Relaxed structures from a DFT study of these cases:
- an O vacancy with added Cl near the interface of SiO2 on Si0.75Ge0.25(001) strained to Si
- an O vacancy near the interface of SiO2 on Si0.75Ge0.25(001) strained to Si

They can include metastable forms and reference structures, such as a clean host or a free molecule. Learned potentials proposed many of the starting structures, and made any amorphous part.

A periodic cell (ClGe20H6O68Si113, charge -1), relaxed in HSE06:
208
Lattice="10.8886 0 0 0 10.8886 0 0.5327 0.1803 30.2467" pbc="T T T"
O 2.841 8.189 0.159
O 8.345 2.707 0.268
Si 1.686 7.092 0.6
Si 3.962 9.312 0.632
Si 1.31 1.283 0.724
Si 4.45 4.109 0.655
Si 7.276 1.558 0.777
Si 9.461 3.776 0.847
Si 7.489 7.379 0.776
Si 9.183 9.105 0.754
Si 2.849 5.412 1.847
Si 5.608 8.2 1.942
Si 2.844 0.025 1.975
Si 8.345 5.521 1.981
Si 0.127 8.193 1.972
Si 5.711 2.757 2.071
Si 8.321 10.844 2.1
Si 0.071 2.608 2.183
Si 4.232 1.394 3.327
Si 1.53 4.069 3.314
Si 4.23 6.775 3.258
Si 1.494 9.543 3.349
Si 7.024 4.146 3.406
Si 9.725 6.802 3.38
Si 6.877 9.547 3.405
Si 9.637 1.276 3.521
Si 2.897 2.756 4.706
Ge 5.553 5.443 4.743
Si 2.895 8.164 4.652
Si 8.318 8.183 4.705
Si 8.335 2.751 4.78
Ge 0.167 5.404 4.757
Ge 0.144 10.814 4.84
Ge 5.529 10.904 4.785
Ge 1.539 1.393 6.146
Ge 1.559 6.827 6.128
Ge 6.964 6.838 6.141
Si 4.174 9.493 6.135
Ge 6.948 1.406 6.171
Si 4.206 4.075 6.152
Si 9.685 4.054 6.174
Si 9.624 9.473 6.187
Si 5.561 2.753 7.539
Si 2.887 5.439 7.54
Si 8.322 5.423 7.508
Si 11.018 8.145 7.519
Si 5.559 8.19 7.522
Si 2.861 10.864 7.521
Si 8.306 10.881 7.542
Si 0.143 2.721 7.552
Si 4.197 1.375 8.854
Si 9.652 1.367 8.905
Si 1.528 4.062 8.89
Si 6.964 4.08 8.881
Si 4.219 6.83 8.903
Si 9.665 6.783 8.867
Si 1.489 9.505 8.87
Si 6.927 9.53 8.889
Si 8.309 8.153 10.202
Si 2.891 2.72 10.256
Si 8.311 2.746 10.273
Ge 5.59 5.433 10.275
Ge 11.014 5.401 10.263
Si 2.855 8.198 10.263
Ge 11.003 10.847 10.276
Ge 5.528 10.907 10.26
Si 9.607 9.459 11.629
Ge 1.54 1.346 11.665
Ge 6.905 1.414 11.681
Si 4.227 4.057 11.663
Si 9.657 4.063 11.691
Ge 1.517 6.794 11.669
Ge 6.991 6.83 11.684
Si 4.152 9.575 11.674
Si 11.036 2.698 13.009
Si 2.921 5.416 13.034
Si 10.949 8.116 13.012
Si 5.547 8.233 12.958
Si 8.231 10.809 12.958
Si 5.548 2.779 13.129
Si 8.351 5.441 13.095
Si 2.839 10.884 13.155
Si 9.62 1.263 14.223
Si 1.547 4.035 14.349
Si 4.256 6.891 14.323
Si 1.431 9.386 14.38
Si 6.863 9.525 14.386
Si 4.177 1.444 14.526
Si 6.979 4.133 14.472
Si 9.667 6.81 14.508
Si 8.385 2.647 15.637
Si 10.858 10.718 15.608
Si 2.754 7.987 15.746
Ge 11.143 5.396 15.781
Ge 5.734 5.728 15.789
Si 8.238 8.227 15.778
Si 3.045 3.04 15.901
Ge 5.535 10.897 15.851
O 1.005 0.817 16.382
Si 10.088 3.606 16.92
Si 4.01 4.834 17.042
Si 3.911 9.555 17.019
Si 7.213 1.221 17.064
Si 9.31 9.799 17.093
O 2.385 2.524 17.347
Si 1.888 6.285 17.3
Si 0.843 2.023 17.446
Ge 6.89 7.178 17.442
O 8.28 10.981 17.616
H 2.986 10.488 17.715
O 1.014 7.488 18.108
H 9.569 3.978 18.246
O 6.605 2.145 18.267
O 4.86 4.205 18.332
O 9.834 9.041 18.448
Si 5.289 8.556 18.566
O 0.384 1.367 18.852
Si 6.16 3.525 18.996
Cl 1.582 4.944 19.03
Si 10.606 7.721 19.024
O 7.452 4.52 19.082
O 9.571 6.45 19.054
Si 8.002 6.049 19.299
O 5.902 9.822 19.439
O 4.696 7.519 19.714
Si 10.914 1.221 20.404
O 5.732 3.153 20.5
O 11.071 8.095 20.536
O 9.31 1.098 20.7
O 7.805 6.327 20.912
Si 5.613 10.369 20.935
O 0.69 10.72 20.924
O 4.673 0.785 21.003
O 0.592 2.508 21.169
O 3.207 2.911 21.307
Si 4.541 7.631 21.324
Si 4.7 2.346 21.425
Si 10.938 9.36 21.521
O 7.029 10.787 21.577
O 3.051 7.134 21.712
O 4.849 9.176 21.737
Si 8.592 0.145 21.805
O 9.357 9.611 21.8
Si 1.771 3.227 21.985
O 1.524 4.84 21.978
O 5.584 6.707 22.135
Si 7.073 6.132 22.343
Si 2.385 6.011 22.665
O 7.02 4.58 22.826
O 5.277 2.537 22.932
O 0.793 9.071 22.919
O 8.779 0.824 23.256
O 3.6 5.237 23.398
O 1.683 2.609 23.474
O 7.779 6.966 23.552
Si 6.272 3.493 23.771
O 1.5 6.724 23.809
H 2.117 3.083 24.186
Si 0.72 8.082 24.18
O 10.091 7.71 24.513
O 7.304 2.547 24.57
Si 8.149 1.178 24.684
O 5.431 4.287 24.911
Si 4.03 5.075 24.927
Si 8.626 7.22 24.904
O 7.213 10.823 25.179
O 1.376 8.784 25.461
O 2.837 4.192 25.594
O 4.173 6.524 25.606
O 9.384 1.442 25.698
O 8.735 5.825 25.74
O 7.991 8.379 25.857
O 5.478 8.829 25.991
Si 6.923 9.562 26.158
H 2.929 10.644 26.173
O 0.803 2.704 26.412
Si 4.588 7.653 26.68
Si 2.189 9.478 26.664
Si 10.189 2.235 26.842
Si 2.08 3.571 26.876
O 9.377 3.606 27.18
Si 8.993 5.185 27.202
O 3.251 8.372 27.246
O 3.147 2.619 27.623
O 5.311 4.169 27.678
O 6.964 10.182 27.664
O 1.661 4.788 27.839
O 5.429 6.855 27.825
O 1.137 9.969 27.796
O 10.211 6.015 27.907
O 5.411 1.458 27.987
O 10.361 1.178 28.066
O 7.632 5.361 28.051
Si 4.607 2.828 28.275
Si 6.057 5.454 28.355
Si 6.188 0.235 28.729
Si 0.597 5.534 28.791
Si 11.05 10.782 28.793
O 9.957 9.758 29.423
O 1.392 6.736 29.522
O 5.131 10.202 29.542
H 7.749 7.317 29.588
O 7.246 0.935 29.718
O 4.466 3.122 29.859
O 10.921 4.47 29.855
H 2.409 2.419 30.019
O 5.823 5.355 29.96
O 0.978 0.392 30.087

A periodic cell (ClGe20H6O68Si113, charge -1), relaxed in HSE06:
208
Lattice="10.8886 0 0 0 10.8886 0 0.5327 0.1803 30.2467" pbc="T T T"
O 2.824 8.204 0.168
O 8.325 2.722 0.266
Si 4.432 4.125 0.644
Si 1.672 7.104 0.608
Si 3.943 9.326 0.644
Si 1.301 1.286 0.719
Si 7.257 1.571 0.778
Si 9.444 3.787 0.849
Si 7.471 7.394 0.777
Si 9.168 9.119 0.757
Si 2.833 5.424 1.85
Si 5.591 8.214 1.949
Si 2.829 0.041 1.985
Si 8.326 5.534 1.981
Si 0.108 8.206 1.976
Si 5.689 2.773 2.067
Si 8.302 10.858 2.103
Si 0.05 2.609 2.177
Si 4.213 1.414 3.333
Si 1.507 4.078 3.311
Si 4.209 6.79 3.264
Si 7 4.163 3.406
Si 9.702 6.818 3.382
Si 1.472 9.56 3.353
Si 6.857 9.563 3.41
Si 9.613 1.292 3.526
Si 2.873 2.773 4.711
Ge 5.53 5.46 4.748
Si 2.871 8.183 4.656
Si 8.296 8.199 4.71
Ge 5.508 0.034 4.791
Si 8.31 2.769 4.783
Ge 0.143 5.418 4.755
Ge 0.122 10.831 4.845
Ge 1.529 6.848 6.127
Ge 6.938 6.857 6.147
Si 4.148 9.515 6.14
Ge 1.513 1.413 6.152
Ge 6.924 1.427 6.178
Si 4.178 4.096 6.158
Si 9.658 4.074 6.178
Si 9.6 9.491 6.191
Si 5.535 2.776 7.546
Si 8.295 5.442 7.517
Si 2.854 5.464 7.541
Si 5.532 8.211 7.527
Si 10.992 8.167 7.526
Si 2.837 10.888 7.529
Si 8.283 10.899 7.545
Si 11.003 2.742 7.557
Si 4.168 1.404 8.865
Si 9.622 1.388 8.912
Si 1.492 4.091 8.891
Si 6.934 4.101 8.894
Si 9.634 6.81 8.874
Si 4.186 6.853 8.905
Si 1.464 9.53 8.878
Si 6.899 9.555 8.891
Si 8.274 8.177 10.21
Si 2.863 2.763 10.261
Si 8.275 2.757 10.285
Ge 10.973 5.421 10.271
Ge 5.551 5.457 10.28
Si 2.831 8.224 10.272
Ge 5.508 10.937 10.263
Ge 10.982 10.877 10.285
Si 9.572 9.493 11.627
Ge 1.516 1.394 11.668
Ge 6.863 1.441 11.712
Si 4.2 4.085 11.687
Si 9.609 4.081 11.7
Ge 1.491 6.809 11.663
Ge 6.946 6.852 11.689
Si 4.14 9.606 11.676
Si 11.008 2.739 13.021
Si 10.909 8.13 12.983
Si 5.526 8.268 12.978
Si 8.201 10.836 12.978
Si 8.261 5.425 13.099
Si 2.892 5.451 13.053
Si 2.855 10.957 13.139
Si 5.505 2.809 13.176
Si 9.567 1.327 14.231
Si 4.218 6.942 14.344
Si 1.406 9.472 14.268
Si 1.52 4.072 14.37
Si 9.594 6.809 14.437
Si 6.837 9.557 14.423
Si 4.151 1.49 14.611
Si 6.885 4.173 14.562
Si 10.852 10.752 15.517
Si 8.32 2.663 15.7
Ge 11.077 5.466 15.728
Si 2.731 8.162 15.669
Si 8.207 8.181 15.748
Ge 5.598 5.778 15.901
Ge 5.558 10.952 15.931
Si 2.975 3.092 15.987
O 0.994 0.826 16.338
Si 10.066 3.657 16.886
Si 1.964 6.398 17.012
Si 9.426 9.671 16.991
Si 3.938 9.583 17.069
Si 7.349 1.118 17.195
Si 4.044 4.702 17.279
Si 0.746 2.009 17.407
O 2.26 2.576 17.416
Ge 6.93 7.145 17.484
O 8.41 10.821 17.595
O 5.372 3.738 17.832
H 3.032 10.497 17.817
H 9.648 4.033 18.248
O 10.107 8.863 18.243
O 1.187 7.049 18.346
O 7.017 1.9 18.59
Si 5.359 8.567 18.586
O 11.12 1.318 18.775
Si 6.388 3.346 18.995
Si 10.732 7.584 19.033
O 9.626 6.385 19.139
O 7.587 4.442 19.201
Cl 3.311 4.924 19.255
Si 8.051 5.998 19.35
O 5.959 9.855 19.436
O 4.784 7.567 19.759
Si 10.883 1.256 20.357
O 5.645 3.194 20.418
O 11.118 8.125 20.517
O 9.305 1.167 20.753
O 7.796 6.361 20.934
Si 5.645 10.406 20.926
O 0.683 10.772 20.898
O 4.679 0.801 20.95
O 0.617 2.594 20.982
Si 4.701 2.352 21.405
Si 4.584 7.681 21.357
O 3.184 2.845 21.459
Si 10.944 9.398 21.484
O 7.035 10.847 21.6
O 3.077 7.231 21.732
O 9.355 9.635 21.735
Si 8.6 0.174 21.824
O 1.567 4.936 21.754
O 4.902 9.223 21.76
Si 1.711 3.311 21.91
O 5.585 6.733 22.196
Si 7.078 6.155 22.369
Si 2.368 6.061 22.588
O 7.04 4.598 22.836
O 5.356 2.518 22.88
O 0.77 9.123 22.9
O 8.8 0.794 23.299
O 1.366 2.833 23.414
O 3.525 5.239 23.363
O 7.794 6.988 23.569
O 1.418 6.726 23.71
Si 6.285 3.497 23.757
H 1.86 3.219 24.14
Si 0.708 8.107 24.142
O 10.085 7.773 24.537
O 7.313 2.562 24.579
Si 8.142 1.182 24.706
O 5.385 4.279 24.859
Si 3.99 5.08 24.884
Si 8.631 7.247 24.923
O 7.189 10.838 25.199
O 1.425 8.774 25.41
O 2.802 4.21 25.575
O 4.156 6.529 25.565
O 9.366 1.443 25.732
O 8.752 5.845 25.746
O 7.977 8.391 25.88
O 5.46 8.832 25.978
Si 6.901 9.569 26.167
H 2.924 10.649 26.187
O 0.793 2.709 26.406
Si 2.183 9.47 26.647
Si 4.571 7.648 26.653
Si 10.184 2.246 26.856
Si 2.068 3.583 26.866
O 9.379 3.622 27.192
Si 8.994 5.201 27.208
O 3.238 8.362 27.236
O 3.142 2.633 27.603
O 5.319 4.165 27.661
O 6.935 10.178 27.677
O 1.649 4.792 27.84
O 5.413 6.846 27.794
O 1.099 9.95 27.757
O 10.206 6.032 27.92
O 5.394 1.46 27.986
O 7.626 5.376 28.047
O 10.371 1.194 28.082
Si 4.598 2.836 28.264
Si 6.048 5.458 28.339
Si 6.167 0.242 28.737
Si 0.592 5.542 28.798
Si 11.052 10.779 28.783
O 9.951 9.773 29.428
O 1.388 6.742 29.526
H 7.726 7.335 29.589
O 5.108 10.219 29.555
O 7.228 0.946 29.721
O 4.446 3.141 29.846
O 10.911 4.48 29.862
O 5.805 5.367 29.944
H 2.396 2.436 30.026
O 1.016 0.373 30.06
